Calculated properties

compound & symmetry & case & method & remark & result & experimental value \\
\hline
FePd (iron palladium) & R$\bar{3}$m & - & r²SCAN & - & total magnetic moment per atom 1.69 μB/atom & FePd (disordered fcc, Fm-3m): saturation moment per atom 1.5 μB (298 K, atomically disordered) \\
V$_4$Co & Fmmm & at 12 GPa & r2SCAN+rVV10 & - & computed band gap E$_g$ 0.00 eV & - \\
PbGe2Si5 & Pmm2 & +1.2% uniaxial strain along [001] & PET-OMAD-S (machine-learned potential) & - & volume per atom 22.8 Å^3/atom & - \\
Sc$_4$SnTe$_4$ & C2/m & - & PBEsol & - & volume per atom 26.8 Å^3/atom & - \\
PtCuO$_2$ & P2/m & - & SevenNet-l3i5 (machine-learned potential) & - & Hill-averaged shear modulus G$_H$ 37.03 GPa; E$_{VRH}$ 102.8 GPa; Poisson's ratio (Voigt–Reuss–Hill average) 0.387; polycrystalline longitudinal elastic wave velocity v$_l$ 4.510 km/s; shear sound speed (polycrystalline) 1.933 km/s; elastic Debye temperature θ$_D$ 282.7 K & - \\
Sr$_2$RuAlSe$_6$ & Fm$\bar{3}$m & - & PBEsol & - & DOS near E$_F$ (about ±0.2 eV) 0.923 states/eV per atom; spin polarisation of the electronic states near the Fermi level 6.53 %; maximum atom-resolved spin moment 0.756 Bohr magnetons & - \\
HfPtO$_4$ & C2/m & - & LDA & doubtful: it includes the strain energy of another functional's geometry & ΔE (vs. I41md phase) 181.2 meV per atom & - \\
RbCrTeO6 & P312 & at 15 GPa & r2SCAN+SOC & - & maximum atom-resolved spin moment 1.105 Bohr magnetons; max. abs. orbital moment on a single atom 0.004 Bohr magnetons & - \\